{"compound": "Pt10Au3Hg2B2", "space_group": "P31m, No. 157", "method": "DFT-LDA", "volume [Å^3/atom]": 14.8}
{"compound": "ThIr4Pt8(110)", "space_group": "I4/mmm, No. 139", "method": "DFT (r2SCAN)", "specific surface energy [J/m²]": 1.78}
{"compound": "Ti11SnO24", "space_group": "P-31m, No. 162", "method": "DFT (r2SCAN)", "calculated band gap [eV]": 2.47}
{"compound": "K2Si7As6", "space_group": "C2/m, No. 12", "method": "hybrid DFT (HSE06)", "calculated band gap [eV]": 1.29}